Computed values

HfMoN2 (P-6m2, hexagonal), -1% biaxial strain in the (0001) plane | DFT (PBE) | density of states within about 0.2 eV of the Fermi energy: 0.605 states/eV per atom | total energy per atom referenced to zero strain: 3.503 meV/atom | mean in-plane normal stress in the tension-positive convention: -4.799 GPa
WSSe (P3m1, trigonal) | PBE+D3(BJ) | hole effective mass (harmonic mean over directions): 0.730 m₀
InAl2P2As (P3m1, trigonal) | DFT (PBE) | calculated E_gap: 1.4 eV
ordered WS1.5Te0.5 (Imm2, orthorhombic) | B3LYP | calculated E_gap: 1.2 eV
ordered Mg0.5Cd0.5S (R3m, rhombohedral) | DFT (PBEsol) | enthalpy of formation: -1.0 eV atom⁻¹
W2SSeTe2 (P3m1, trigonal), at 1 GPa | rev-vdW-DF2 | average electron effective mass: 0.47 m₀
NaEuZn2 (P4/mmm, tetragonal) | SevenNet-l3i5 (machine-learned potential) (remark: not the ground state) | atomic volume: 25 Å^3/atom
CuPt7 (Fm-3m, cubic), +1% uniaxial strain along [110] | DFT (PBEsol) | density of states within about 0.2 eV of the Fermi energy: 1.207 states/eV per atom | total energy per atom referenced to zero strain: 1.023 meV/atom | longitudinal stress in uniaxial tension (+) or compression (−): 2.212 GPa